Calculated properties

crystal & space group & method & result & experiment \\
\hline
Sr₃AsN & Imma & r²SCAN+rVV10 & incompressibility K 53.0 GPa & - \\
CoMnPtO₆ & P3̄1c & r²SCAN+U & magnitude of the Mn spin magnetic moment with spin-orbit coupling 2.70 μ_B; magnitude of the Pt spin magnetic moment with spin-orbit coupling 0.18 μ_B; net spin magnetisation including spin-orbit coupling 2.09 μB per formula unit & - \\
Rh4Ge3P & Pm & r2SCAN meta-GGA & ΔHf -0.63 eV atom⁻¹ & - \\
LaY₂NpO₈ & P2/m & HSE06 hybrid DFT & calculated Eg 1.37 eV & - \\
CsFeIrO₆ & P312 & r²SCAN+U & O 2p orbital occupancy per atom 4.8; occupied O 2p band center relative to the Fermi level -3.11 eV & - \\
Chevrel-phase Mo₃Te₄ & - & HSE06 hybrid DFT & calculated band gap with SOC 0.00 eV & band gap = 0 eV (hR15, a metal, no gap) \\
Y₂Cu₄AuGa₃ & P4̄m2 & r2SCAN meta-GGA & unscreened intraband plasma energy 5.33 eV; lowest principal unscreened plasma frequency 3.55 eV; ħω of the lowest plasmon 13.35 eV; localised surface plasmon Q factor (−ε1/ε2) for 633 nm light 1.7; solar energy absorption of an opaque layer 29 %; luminous transmittance T_lum for a 10 nm thin film 50 % & - \\
Ni₅Rh₄ & I4/mmm & r2SCAN meta-GGA & imaginary part of the interband dielectric function at 3 eV 14; imaginary part of the interband dielectric function at 5 eV 5.0 & - \\
BaNi₂P₃ & Cmcm & r2SCAN meta-GGA & N(EF) 0.30 per eV per atom & - \\
Ca₂MnAu₄Ga₃ & P4̄m2 & r2SCAN meta-GGA & magnitude of the Mn spin magnetic moment with spin-orbit coupling 4.17 μ_B & - \\
Au₅Ga₂Ge₂ & C2/m & r2SCAN meta-GGA & imaginary part of the interband dielectric function at 3 eV 9.5; imaginary part of the interband dielectric function at 5 eV 5.0 & - \\
Rb₂LiAlH₆ & P3̄m1 & r2SCAN meta-GGA & Rb-site Vzz 2.26 ×10²¹ V/m²; (Vxx − Vyy)/Vzz at the Rb site 0.00; absolute value of the nuclear quadrupole coupling constant of rubidium 7.28 MHz; highest zero-field quadrupole resonance frequency of the Rb nuclei 3.64 MHz; Li-site Vzz 0.017 ×10²¹ V/m²; (Vxx − Vyy)/Vzz at the Li site 0.00 & - \\
EuAg₄Sb₂ & R3̄m & r2SCAN meta-GGA & DOS at the Fermi level (SOC included) 0.29 per eV per atom & - \\
Ba₂Au₄GaSi₃ & P4̄m2 & r2SCAN meta-GGA & C_abs/V of a small sphere in water (400–700 nm) 22 μm²/μm³; C_abs/V of a small sphere in water (700–1350 nm) 6.8 μm²/μm³ & - \\
BaCuAg & I4̄m2 & r2SCAN meta-GGA & Ba 5p orbital occupancy per atom 6.0; occupied Ba 5p band center relative to the Fermi level -14.09 eV; Cu 3d orbital occupancy per atom 9.9; occupied Cu 3d band center relative to the Fermi level -2.70 eV; Ag 4d orbital occupancy per atom 9.9; occupied Ag 4d band center relative to the Fermi level -5.12 eV & - \\
ZrTa₂Mn₃ & P4/mmm & r2SCAN meta-GGA & mean Bader charge on zirconium atoms 1.18 e; mean Bader charge on tantalum atoms 0.69 e; mean Bader charge on manganese atoms -0.86 e & - \\